First-principles data

YAgTe2 (P3m1) | r2SCAN+rVV10 | volumetric mass density: 5.97 g/cm3 | formation energy with respect to competing phases: 31 meV/atom | cohesive energy E_c: 4.17 eV atom⁻¹; vs experiment: density 6.6 g/cm³ (trigonal, CuScS2 type, X-ray)
TlLuTe2 (P-3m1) | r2SCAN+rVV10 | volumetric mass density: 7.87 g/cm3 | formation energy with respect to competing phases: 24 meV/atom | cohesive energy E_c: 4.12 eV atom⁻¹; vs experiment: TlLuTe2 (α-NaFeO2 type, R-3m): density 7.73 g/cm³ (X-ray density)
AcTc2C2 (Fddd) | r²SCAN | volumetric mass density: 9.87 g/cm3 | formation energy with respect to competing phases: 75 meV/atom | cohesive energy E_c: 6.36 eV atom⁻¹ | N(E_F): 0.40 per eV per atom
RbZr4N5 (R-3m) | r2SCAN+rVV10 | volumetric mass density: 6.36 g/cm3 | formation energy with respect to competing phases: -3 meV/atom | cohesive energy E_c: 6.62 eV atom⁻¹ | N(E_F): 0.17 per eV per atom
Fe2PdSb2Te4 (P2_1/c) | r2SCAN+rVV10 | volumetric mass density: 7.78 g/cm3 | formation energy with respect to competing phases: 96 meV/atom | cohesive energy E_c: 3.43 eV atom⁻¹ | N(E_F): 0.54 per eV per atom
LiPa9 (C2/m) | r²SCAN | volumetric mass density: 14.27 g/cm3 | formation energy with respect to competing phases: 32 meV/atom | cohesive energy E_c: 5.86 eV atom⁻¹ | N(E_F): 1.99 per eV per atom
CaNd2Pd2 (C2/m) | r²SCAN | volumetric mass density: 6.73 g/cm3 | N(E_F): 0.604 per eV per atom
CaHPO4 (Cc) | r²SCAN | volumetric mass density: 2.99 g/cm3; vs experiment: CaHPO4 (P-1): density 2.92 g/cm³ (298 K)
Rb3WO4F (P63mc) | r²SCAN | volumetric mass density: 4.62 g/cm3 | formation energy with respect to competing phases: 28 meV/atom | cohesive energy E_c: 4.94 eV atom⁻¹
Na3AlBr6 (C2) | r2SCAN+rVV10 | volumetric mass density: 3.48 g/cm3 | formation energy with respect to competing phases: 54 meV/atom | cohesive energy E_c: 3.15 eV atom⁻¹
Tl3InCl4 (Im-3m) | r2SCAN+rVV10 | volumetric mass density: 6.64 g/cm3 | formation energy with respect to competing phases: 25 meV/atom | cohesive energy E_c: 3.02 eV atom⁻¹
LaThCu4 (P6/mmm) | r²SCAN | volumetric mass density: 8.64 g/cm3 | formation energy with respect to competing phases: 4 meV/atom | cohesive energy E_c: 4.43 eV atom⁻¹ | N(E_F): 0.61 per eV per atom